Simulation summary

r2SCAN+rVV10 run on methylated amorphous SiO2 (a model of SiOCH), with 2.8 Si-CH3 and 1.4 OH per nm², reaction [C4H9O3P]H* + MoCl5 → [C4H9O3P]MoCl4* + HCl at a full inhibitor layer of butylphosphonic acid (bound by BuPO3H2 + OH* → PC4H10O3* + H2O; 0.7 per nm²), 1.45 nm² cell (remark: one patch of a glass that a learned potential made; the slab may have a lower form) finished: interatomic distance between the reacting hydrogen and chlorine atoms at the transition state = 1.39 Å, interatomic distance between the reacting molybdenum and oxygen atoms at the transition state = 1.98 Å, interatomic distance between the reacting oxygen and hydrogen atoms at the transition state = 1.42 Å, interatomic distance between the reacting molybdenum and chlorine atoms at the transition state = 3.82 Å